Calculated properties

We ran r2SCAN on CuIr3Sr2 [R-3m, no. 166] and found that its V/N is 18.7 Å³ per atom. When MgAs2 [I4122, no. 98] is calculated with LDA, the V/N is 22.9 Å³ per atom. We ran PBEsol on Ba2SrF6 [Immm] and found that its V/N is 18.1 Å³ per atom. When Zr2SSe2Te [Pm, no. 6] (uniaxial strain ε = +2.4% along [001]) is calculated with r²SCAN+rVV10, the V/N is 27.3 Å³ per atom.